Simulation summary

HSE06 ΔSCF on r2SCAN+rVV10 geometries predicts that a surface O atom (bonded to 2 Ti, and to Si of the adsorbate; 0.7 Å below the adsorbate-free surface's top heavy atom) beside intact adsorbed Si(nPr)Cl3 on anatase TiO₂(001) hydroxylated to 4.7 terminal OH groups/nm² (adsorption density 0.78 nm⁻²) (remark: its lab check passed, but had no case like this; the real surface's full reconstruction is left out) has a binding energy E_b of the oxygen 1s level with respect to the vacuum level of the surface without adsorbates (calibrated to one measured line) of 536.81 eV and a XPS chemical shift of O 1s from the substrate component of 1.05 eV.
HSE06 ΔSCF on r2SCAN+rVV10 geometries gives a surface O atom (bonded to H and Si, and to Co of the adsorbate; donating an H bond to O; 0.1 Å below the adsorbate-free surface's top heavy atom) beside the adsorbed product of the step O-Co(C5H5)* + H2S → O-Co(SH)* + CpH (earlier: CoCp2 binds at O-H and loses Cp as CpH) on (101) face of alpha-cristobalite SiO₂ carrying 4.9 hydroxyls per square nanometre as single silanols (adsorption density 0.61 nm⁻²) (remark: its lab check passed, but had no case like this; the product may have lower forms) a binding energy E_b of the oxygen 1s level with respect to the vacuum level of the surface without adsorbates (calibrated to one measured line) of 539.45 eV and a XPS chemical shift of O 1s from the substrate component of 1.50 eV.
PBEsol ΔSCF on r2SCAN+rVV10 geometries gives an O atom (bonded to H and C, and to Hf of the surface; donating an H bond to F) of intact adsorbed MeOH on amorphous HfO₂ with a surface fluorine density of 6.7 nm⁻² (adsorption density 0.84 nm⁻²) (remark: its lab check passed, but had no case like this; one small patch, and a learned potential made the glass; the surface is metastable, as it has a lower form; a bond of the surface opens) a binding energy E_b of the oxygen 1s level with respect to the vacuum level of the surface without adsorbates (calibrated to one measured line) of 539.53 eV and a XPS chemical shift of O 1s from the substrate component of 3.75 eV.